VTa₂B₄ in Immm, No. 71 | HSE06 hybrid DFT | DOS near E_F (about ±0.2 eV) 0.269 states/eV per atom | polycrystalline shear modulus in the Voigt-Reuss-Hill approximation 227.2 GPa | Young's modulus (Voigt–Reuss–Hill average) 546.0 GPa | ν_H 0.201 | longitudinal wave speed c_L in a polycrystal 7.393 km/s | transverse acoustic velocity v_T in polycrystalline form 4.522 km/s
Ru₂TbB₂ in I4/mmm, No. 139 | DFT-LDA | DOS near E_F (about ±0.2 eV) 2.030 states/eV per atom | spin polarisation of the electronic states near the Fermi level -73.46 % | largest atomic spin magnetic moment 5.905 Bohr magnetons